| Compound | Case | Theory | Remark | Result |
|---|---|---|---|---|
| Sn-for-Si substitution at the TiSi2(010)/Si(001) interface, TiSi2 in the C54 phase | 1.35×10¹⁴ per cm² | hybrid DFT (HSE06) | the contact is strongly strained; an idealized interface; the same calculation in r2SCAN failed its lab check | energy of segregation from the silicon interior to the interface -0.49 eV; ΔE_seg from C54-TiSi2 -0.89 eV; E_bulk(C54-TiSi2) − E_bulk(Si) of the dopant 0.40 eV |
| H as an interstitial at the interface of Ti5Si3(10-11) on Si(001) | 0.56×10¹⁴ per cm² | DFT (r2SCAN) | the contact is strongly strained; an idealized interface; this method failed its lab check | energy of segregation from the silicon interior to the interface -2.39 eV; E(solute at interface) − E(solute in bulk Ti5Si3) -0.04 eV |
| interstitial Cu at the In0.5Ga0.5P/GaAs(001) interface | 1.56×10¹⁴ per cm² | DFT (r2SCAN) | - | E(solute at interface) − E(solute in bulk GaAs) -0.22 eV; E(solute at interface) − E(solute in bulk In0.5Ga0.5P) 0.02 eV; dopant energy in bulk In0.5Ga0.5P relative to bulk GaAs -0.24 eV |
| In occupying the Si site at the SiO2/Si(111) boundary, abrupt model | 1.95×10¹⁴ per cm² | DFT (r2SCAN) | an idealized interface; this method failed its lab check | energy of segregation from the silicon interior to the interface -0.43 eV |
| Ti5Si3(0001)/Si(111) interface with Te substituted for Si | 0.65×10¹⁴ per cm² | DFT (r2SCAN) | another sort of site lies lower; the contact is strongly strained; the reference site may not be converged; an idealized interface; this method failed its lab check | energy of segregation from the silicon interior to the interface -2.04 eV; E(solute at interface) − E(solute in bulk Ti5Si3) -0.49 eV |
| Ti3SiC2(0001)/4H-SiC(0001) contact with Sc replacing Ti at the interface | 0.76×10¹⁴ per cm² | DFT (r2SCAN) | an idealized interface; this method failed its lab check on Si and Ge | E(solute at interface) − E(solute in bulk Ti3SiC2) 0.12 eV; electron Schottky barrier height shift, doped minus undoped 0.04 eV |
| Te in place of Si at the interface of C49-TiSi2(010) on Si(001) | 1.69×10¹⁴ per cm² | DFT (r2SCAN) | the contact is strongly strained; a lone dopant may differ; an idealized interface; this method failed its lab check | energy of segregation from the silicon interior to the interface -2.59 eV |
| Cl as an interstitial at the interface of Si0.5Ge0.5 on Si(001) | 1.69×10¹⁴ per cm² | DFT (r2SCAN) | the alloy is an ordered stand-in | energy of segregation from the silicon interior to the interface -0.09 eV; E(solute at interface) − E(solute in bulk Si0.5Ge0.5) -0.02 eV; impurity energy in bulk Si0.5Ge0.5 relative to bulk silicon -0.07 eV |
| H in an interstitial site at the interface between NiGe(212) and the Ge(001) substrate | 1.55×10¹⁴ per cm² | hybrid DFT (HSE06) | the contact is strongly strained; an idealized interface; the same calculation in r2SCAN failed its lab check | energy of segregation from the germanium interior to the interface -1.59 eV; E(solute at interface) − E(solute in bulk NiGe) -0.58 eV; impurity energy in bulk NiGe relative to bulk germanium -1.01 eV |
| Y3Si5(0001)/Si(111) interface with In substituted for Si | 0.65×10¹⁴ per cm² | DFT (r2SCAN) | a nearly equal site gives another shift; the reference site may not be converged; an idealized interface; this method failed its lab check | energy of segregation from the silicon interior to the interface -0.93 eV; E(solute at interface) − E(solute in bulk Y3Si5) 0.05 eV |
| tin substituted for gallium or indium at the interface between In0.5Ga0.5P and the GaAs(001) substrate | 1.56×10¹⁴ per cm² | hybrid DFT (HSE06) | - | E(solute at interface) − E(solute in bulk GaAs) -0.06 eV; E(solute at interface) − E(solute in bulk In0.5Ga0.5P) -0.12 eV; dopant energy in bulk In0.5Ga0.5P relative to bulk GaAs 0.06 eV |
| N occupying the Si site at the SiO2/Si(001) boundary, abrupt model | 1.69×10¹⁴ per cm² | DFT (r2SCAN) | another sort of site lies lower; a lone dopant may differ; an idealized interface; this method failed its lab check | energy of segregation from the silicon interior to the interface -1.10 eV; ΔV_dopant (electron energy, SiO2 − Si) -0.09 eV |
| Mo in place of Ti at the interface of C54-TiSi2(111) on Si(001) | 1.12×10¹⁴ per cm² | hybrid DFT (HSE06) | an idealized interface; the same calculation in r2SCAN failed its lab check | ΔE_seg from C54-TiSi2 -0.07 eV; electron Schottky barrier height shift, doped minus undoped -0.03 eV |
| substitutional Ge at the SiO2/Si(111) interface, Si site, graded interface model | 1.95×10¹⁴ per cm² | DFT (r2SCAN) | an idealized interface; this method failed its lab check | energy of segregation from the silicon interior to the interface -0.04 eV; ΔV_dopant (electron energy, SiO2 − Si) -0.02 eV |
| C49-TiSi2(131)/Si(111) interface with La substituted for Ti | 1.3×10¹⁴ per cm² | DFT (r2SCAN) | an idealized interface; this method failed its lab check | dopant energy at the interface minus that in bulk C49-TiSi2 -3.45 eV; electron Schottky barrier height shift, doped minus undoped -0.11 eV |
| GeO2/Ge(001) heterojunction with Sn replacing an interfacial Ge atom | 1.55×10¹⁴ per cm² | DFT (r2SCAN) | an idealized interface; this method failed its lab check | energy of segregation from the germanium interior to the interface -0.08 eV; ΔV_dopant (electron energy, GeO2 − Ge) 0.01 eV |
| selenium replacing silicon at the interface between NiSi(001) and Si(001) | 1.12×10¹⁴ per cm² | DFT (r2SCAN) | a nearly equal site gives another shift; the contact is strongly strained; the reference site may not be converged; an idealized interface; this method failed its lab check | energy of segregation from the silicon interior to the interface -1.94 eV; E(solute at interface) − E(solute in bulk NiSi) -1.84 eV; impurity energy in bulk NiSi relative to bulk silicon -0.09 eV |
| sodium in an interstitial site at the Si(001)/SiO2 interface, graded-interface model | 0.42×10¹⁴ per cm² | DFT (r2SCAN) | an idealized interface; this method failed its lab check | energy of segregation from the silicon interior to the interface -2.94 eV |
| IrSi(001)/Si(111) interface with As substituted for Si | 1.3×10¹⁴ per cm² | DFT (r2SCAN) | the contact is strongly strained; an idealized interface; this method failed its lab check | energy of segregation from the silicon interior to the interface -0.66 eV; E(solute at interface) − E(solute in bulk IrSi) -0.95 eV; impurity energy in bulk IrSi relative to bulk silicon 0.29 eV |
| Cu interstitial at the interface between Ge and the Si(110) substrate | 0.8×10¹⁴ per cm² | DFT (r2SCAN) | another sort of site lies lower | energy of segregation from the silicon interior to the interface 0.03 eV; energy of segregation from the germanium interior to the interface -0.39 eV |
| interstitial Na at the Si0.5Ge0.5/Si(110) interface | 1.19×10¹⁴ per cm² | hybrid DFT (HSE06) | the alloy is an ordered stand-in | energy of segregation from the silicon interior to the interface -0.26 eV; E(solute at interface) − E(solute in bulk Si0.5Ge0.5) 0.01 eV; impurity energy in bulk Si0.5Ge0.5 relative to bulk silicon -0.27 eV |
| interstitial H at the Si0.5Ge0.5/Si(110) interface | 1.19×10¹⁴ per cm² | DFT (r2SCAN) | the alloy is an ordered stand-in | energy of segregation from the silicon interior to the interface 0.01 eV; E(solute at interface) − E(solute in bulk Si0.5Ge0.5) -0.03 eV; impurity energy in bulk Si0.5Ge0.5 relative to bulk silicon 0.04 eV |
| carbon replacing silicon at the interface between Pt2Si(001) and Si(001) | 0.84×10¹⁴ per cm² | DFT (r2SCAN) | another sort of site lies lower; the contact is strongly strained; the reference site may not be converged; an idealized interface; this method failed its lab check | energy of segregation from the silicon interior to the interface -0.42 eV; E(solute at interface) − E(solute in bulk Pt2Si) -4.08 eV |
| fluorine on an interstitial interface site of a NiSi0.5Ge0.5(010) film on Si0.5Ge0.5(001) | 1.62×10¹⁴ per cm² | DFT (r2SCAN) | another sort of site lies lower; a nearly equal site gives another shift; a lone dopant may differ; an idealized interface; this method failed its lab check | E(solute at interface) − E(solute in bulk Si0.5Ge0.5) -1.15 eV; E(solute at interface) − E(solute in bulk NiSi0.5Ge0.5) -2.14 eV; dopant energy in bulk NiSi0.5Ge0.5 relative to bulk Si0.5Ge0.5 0.99 eV |